Calculated properties

We ran r2SCAN+rVV10 on KUS₂ (R3̄m, #166) and found that its sizes of spin moments (with spin-orbit coupling, U) is 2.37 μB and its net spin moment (with spin-orbit coupling) is 2.89 μB per formula unit. When HgRu₂O₆ (P3̄1m, #162) is calculated with r2SCAN, the sizes of spin moments (with spin-orbit coupling, Ru) is 1.37 μB. We ran r2SCAN on KNa3Np2S6 (C2/m) and found that its sizes of spin moments (with spin-orbit coupling, Np) is 2.70 μB. When BaWF₇ (P2₁/c, #14) is calculated with r2SCAN+U, the sizes of spin moments (with spin-orbit coupling, W) is 0.42 μB and the net spin moment (with spin-orbit coupling) is 0.97 μB per formula unit. When InGa₂NpCl₆ (R3, #146) is calculated with r2SCAN+rVV10, the sizes of spin moments (with spin-orbit coupling, Np) is 3.54 μB and the net spin moment (with spin-orbit coupling) is 3.88 μB per formula unit. We ran r2SCAN on CeAcPa₂O₈ (I4̄m2, #119) and found that its sizes of spin moments (with spin-orbit coupling, Ce) is 0.79 μB and its net spin moment (with spin-orbit coupling) is 0.94 μB per formula unit. When Rb2Np2PuTe6 (C2/m) is calculated with r2SCAN+rVV10, the sizes of spin moments (with spin-orbit coupling, Np) is 3.48 μB, the sizes of spin moments (with spin-orbit coupling, Pu) is 4.71 μB and the net spin moment (with spin-orbit coupling) is 11.65 μB per formula unit. We ran r2SCAN+U on CuTeF₆ (P1̄, #2) and found that its sizes of spin moments (with spin-orbit coupling, Cu) is 0.80 μB. We ran r2SCAN+rVV10 on Na₂PbNpBr₈ (P2/m, #10) and found that its sizes of spin moments (with spin-orbit coupling, Np) is 2.83 μB. When K₃CeNp₂Te₆ (C2/m, #12) is calculated with r2SCAN+rVV10, the sizes of spin moments (with spin-orbit coupling, Ce) is 1.06 μB, the sizes of spin moments (with spin-orbit coupling, Np) is 3.71 μB and the net spin moment (with spin-orbit coupling) is 8.76 μB per formula unit. We ran r2SCAN on CsKNpO₄ (I4mm, #107) and found that its sizes of spin moments (with spin-orbit coupling, Np) is 0.88 μB. When CdAmTiSbO7 (Imma) is calculated with r2SCAN, the sizes of spin moments (with spin-orbit coupling, Am) is 5.19 μB and the net spin moment (with spin-orbit coupling) is 5.85 μB per formula unit. When Mo₅NiIr₄ (P4/mmm, #123) is calculated with r2SCAN, the sizes of spin moments (with spin-orbit coupling, Ni) is 0.39 μB and the net spin moment (with spin-orbit coupling) is 0.56 μB per formula unit. When Tl₂Cu₂PuTe₄ (C2/m, #12) is calculated with r2SCAN+rVV10, the sizes of spin moments (with spin-orbit coupling, Pu) is 4.52 μB. We ran r2SCAN+U on Ba2NpMoO6 (I4/m) and found that its sizes of spin moments (with spin-orbit coupling, Np) is 1.73 μB and its sizes of spin moments (with spin-orbit coupling, Mo) is 1.65 μB. When Ca₂FeIr₃Ga₄ (P4̄m2, #115) is calculated with r2SCAN, the sizes of spin moments (with spin-orbit coupling, Fe) is 2.79 μB and the net spin moment (with spin-orbit coupling) is 2.38 μB per formula unit.